Simulation summary

formula & case & theory & remark & result \\
\hline
amorphous Ga-Zn mixed oxide with a molar Ga-to-Zn ratio of 1:1 & Zn atom (bonded to 4 O; 2.40 Å from the defect) at interstitial H (charge -1; as H on metal; nearest metals Zn at 1.6 Å, Ga at 1.8 Å, Zn at 2.4 Å, Ga at 3.0 Å and Zn at 3.1 Å) & HSE06 on r²SCAN geometries & such values missed their lab check; a learned potential made the glass; usually not the lowest form at this charge & ⁶⁷Zn NQCC (C_Q) 32.6 MHz \\
amorphous In-Ga-Zn oxide (In:Ga:Zn = 1:1:4) & Zn atom (with a share of the trapped electrons; neighbours O at 2.02, 2.04 and 2.08 Å; nearest metal Ga at 2.56 Å; 1.73 Å from the defect) at an O vacancy (charge 0; the missing O was bonded to 1 Ga and 2 Zn; nearest metals Ga at 1.5 Å, Zn at 1.7 Å, Zn at 2.2 Å, Zn at 3.1 Å and Zn at 3.2 Å) & LAK on r²SCAN geometries & such values missed their lab check; a learned potential made the glass & ⁶⁷Zn NQCC (C_Q) 12.6 MHz; electric-field-gradient (EFG) asymmetry η 0.61 \\
amorphous In-Zn mixed oxide with a molar In-to-Zn ratio of 1:5 & Zn atom (bonded to 4 O; 3.84 Å from the defect) (the higher in coupling of 2 such) at interstitial H (charge -1; as a hydroxyl; nearest metals Zn at 2.0 Å, Zn at 2.3 Å, Zn at 2.5 Å, Zn at 2.5 Å and Zn at 2.8 Å) & LAK on r²SCAN geometries & such values missed their lab check; a learned potential made the glass; it may ionize in a larger cell; metals trap two of the electrons, and in HSE06 such forms are almost never as stable as charge +1 & ⁶⁷Zn NQCC (C_Q) 29.1 MHz \\
amorphous oxide with a metal composition of In:Ga:Zn = 1:3:6 & Zn atom (bonded to 4 O at 1.92 to 2.06 Å), quenched sample no. 8, free of defects & r²SCAN with semicore states & such values missed their lab check; a learned potential made the glass & ⁶⁷Zn NQCC (C_Q) -21.1 MHz \\
amorphous Ga-Zn mixed oxide with a molar Ga-to-Zn ratio of 1:5 & Zn atom (bonded to 4 O; 2.44 Å from the defect) (the lower in coupling of 2 such) at interstitial H (charge +1; as a hydroxyl; nearest metals Zn at 2.4 Å, Zn at 2.4 Å, Zn at 2.5 Å, Zn at 2.6 Å and Zn at 2.8 Å) & r2SCAN & such values missed their lab check; a learned potential made the glass; includes a lasting rearrangement of the glass & ⁶⁷Zn NQCC (C_Q) 16.7 MHz; electric-field-gradient (EFG) asymmetry η 0.72 \\
amorphous In-Zn mixed oxide with a molar In-to-Zn ratio of 1:3 & Zn atom (bonded to 4 O; 3.85 Å from the defect) at interstitial H (charge -1; as H on metal; nearest metals Zn at 1.6 Å, Zn at 1.7 Å, Zn at 2.8 Å, Zn at 3.1 Å and Zn at 3.2 Å) & LAK on r²SCAN geometries & such values missed their lab check; a learned potential made the glass; usually not the lowest form at this charge; includes a lasting rearrangement of the glass; the sign means little, as η is near 1 & ⁶⁷Zn NQCC (C_Q) 14.9 MHz \\
amorphous oxide with a metal composition of In:Ga:Zn = 2:1:3 & Zn atom (bonded to 4 O; 3.64 Å from the defect) at an O vacancy (charge 0; the missing O was bonded to 1 Ga and 3 Zn; nearest metals Ga at 1.6 Å, Zn at 1.7 Å, Zn at 1.9 Å, Zn at 2.4 Å and Zn at 3.4 Å) & HSE06 on r²SCAN geometries & such values missed their lab check; a learned potential made the glass & ⁶⁷Zn NQCC (C_Q) 19.2 MHz \\
amorphous In-Zn mixed oxide with a molar In-to-Zn ratio of 1:2 & Zn atom (bonded to 5 O at 2.00 to 2.23 Å), quenched sample no. 4, free of defects & r²SCAN with semicore states & such values missed their lab check; a learned potential made the glass & ⁶⁷Zn NQCC (C_Q) 11.7 MHz \\
amorphous Ga-Zn oxide (Ga:Zn = 1:2) & Zn atom (with a share of the trapped electrons; neighbours O at 1.97, 2.09 and 2.10 Å; nearest metal Zn at 2.43 Å; 1.48 Å from the defect) at an O vacancy with one H 2.6 Å away (charge -1; as H on metal; the missing O was bonded to 4 Zn; the metals nearest to the vacant site are Zn at 1.5 Å, Zn at 1.6 Å, Zn at 1.8 Å, Zn at 2.1 Å and Zn at 3.5 Å) & LAK on r²SCAN geometries & such values missed their lab check; a learned potential made the glass; metals trap two of the electrons, and in HSE06 such forms are almost never as stable as charge +1; the sign means little, as η is near 1 & ⁶⁷Zn NQCC (C_Q) -17.8 MHz; electric-field-gradient (EFG) asymmetry η 0.95 \\
amorphous oxide with a metal composition of In:Ga:Zn = 5:1:6 & Zn atom (bonded to 4 O; 3.69 Å from the defect) at an O vacancy with one H 2.6 Å away (charge -1; as H on metal; the missing O was bonded to 2 In and 2 Zn; the metals nearest to the vacant site are In at 1.6 Å, In at 1.9 Å, Zn at 2.6 Å, Zn at 2.7 Å and Zn at 2.9 Å) & r2SCAN & such values missed their lab check; a learned potential made the glass; it may ionize in a larger cell; metals trap two of the electrons, and in HSE06 such forms are almost never as stable as charge +1; the sign means little, as η is near 1 & ⁶⁷Zn NQCC (C_Q) 15.7 MHz; electric-field-gradient (EFG) asymmetry η 0.94 \\
amorphous In-Zn mixed oxide with a molar In-to-Zn ratio of 1:1 & Zn atom (bonded to 4 O; 2.22 Å from the defect) at an O vacancy (charge +2; the missing O was bonded to 2 In and 2 Zn; nearest metals Zn at 2.1 Å, Zn at 2.2 Å, In at 2.3 Å, In at 2.8 Å and In at 3.3 Å) & r2SCAN & such values missed their lab check; a learned potential made the glass; the sign means little, as η is near 1 & ⁶⁷Zn NQCC (C_Q) 28.2 MHz; electric-field-gradient (EFG) asymmetry η 0.99 \\
amorphous oxide with a metal composition of In:Ga:Zn = 2:1:2 & Zn atom (bonded to 4 O; 3.45 Å from the defect) at interstitial H (charge -1; as H on metal; nearest metals Zn at 1.6 Å, In at 1.9 Å, Ga at 3.4 Å, Zn at 3.5 Å and Zn at 3.5 Å) & LAK on r²SCAN geometries & such values missed their lab check; a learned potential made the glass; usually not the lowest form at this charge & ⁶⁷Zn NQCC (C_Q) 24.0 MHz \\